DFT results

With PBEsol, we obtain for HfFeBC [P4/nmm] (+3% biaxial strain in the (001) plane) (remark: not the ground state) a magnetic moment per atom of 0.30 μB per atom.
Calculations on Ru₄AgRh₃Co₆ [Pm] with PBEsol yield a magnetic moment per atom of 0.82 μB per atom.
Calculations on C38-type MnAlGe with r2SCAN yield a magnetic moment per atom of 0.72 μB per atom. As measured, it has a saturation moment per atom of 0.567 μB (Cu2Sb type).
With PBEsol+SOC, we obtain for SmRh3B [Pm-3m] a magnetic moment per atom of 0.95 μB per atom.
With r2SCAN, we obtain for LaErNi₄Ga₂ [P6̄m2] a magnetic moment per atom of 0.37 μB per atom.
Calculations on MgMnO₂ [P2₁/m] (+1.5% shear strain between [100] and [010]) with mBJ yield a magnetic moment per atom of 0.00 μB per atom.
Calculations on MnPt5Ga4 [P4/mmm] with WC yield a magnetic moment per atom of 0.41 μB per atom.
Calculations on TlCrIO₆ [C2] (spins up-up-down) with PBEsol yield a magnetic moment per atom of 0.07 μB per atom.
Calculations on Fe₆TlGe [P4/mmm] with LDA yield a magnetic moment per atom of 1.69 μB per atom.
Calculations on MnPd [P4/mmm] (+1.5% uniaxial strain along [001]) with PBEsol yield a magnetic moment per atom of 0.00 μB per atom.
With PBEsol, we obtain for MoCrIr₆ [P4/mmm] (-4.5% uniaxial strain along [100]) a magnetic moment per atom of 0.22 μB per atom.
Calculations on NiPS₃ [C2/m] (+1% uniaxial strain along [100]) with HSEsol yield a magnetic moment per atom of 0.00 μB per atom.
Calculations on α-O (started as C2/c) with r2SCAN+D3(BJ) yield a magnetic moment per atom of 1.00 μB per atom.
With r2SCAN, we obtain for Co₃Pd [Pmmn] a magnetic moment per atom of 1.49 μB per atom.
With PBEsol, we obtain for Cd₃MnS₃Se [Amm2] a magnetic moment per atom of 0.62 μB per atom.
With AM05, we obtain for MnB₄ [Pnnm] (+1.5% uniaxial strain along [100]) a magnetic moment per atom of 0.10 μB per atom.